{"formula": "AgCu2AlIn3", "sg": "Amm2", "xc": "r2SCAN meta-GGA", "remark": "doubtful: the cell and its end members may not have kept one structure", "excess enthalpy over a mechanical mixture of I4mm AgCu2Al4 and I4mm AgCu2In4 [meV atom⁻¹]": 46.06}
{"formula": "AgCu2Al3In", "sg": "Amm2", "xc": "r2SCAN meta-GGA", "remark": "doubtful: the cell and its end members may not have kept one structure", "excess enthalpy over a mechanical mixture of I4mm AgCu2Al4 and I4mm AgCu2In4 [meV atom⁻¹]": 51.03}